Simulation summary

Within rev-vdW-DF2, Li2ClI (Amm2, no. 38) is found to have a volume of 24.0 Å³ per atom. Within PET-OMat-S (machine-learned potential), Pb7S4Se3 (R3m, no. 160) is found to have a lowest optical phonon at the zone centre (negative if imaginary) of 19.56 cm⁻¹.